Q: What does PET-MAD-S 1.6 (machine-learned potential) give for Rb4PtPdC4 (P-3m1) (+3% biaxial strain in the (0001) plane, other dimensions held) (remark: without LO-TO splitting)?
A: The top zone-centre optical mode is 1803 cm^-1.

Task: estimate the PBE+D3(BJ) result for GaAlP2 (P3m1) (-0.5% uniaxial strain along [0001]).
Answer: cell volume per atom 20.2 Å³/atom

Task: estimate the SevenNet-l3i5+D3(BJ) (machine-learned potential) result for AgBiClP (Pmn21) (+1.5% [100] uniaxial strain).
Answer: cell volume per atom 22.9 Å³/atom

Task: estimate the r2SCAN+D3(BJ) result for tellurium dibromide (TeBr2) (P42/mnm) (pressure: 2 GPa).
Answer: m_e* 0.37 m₀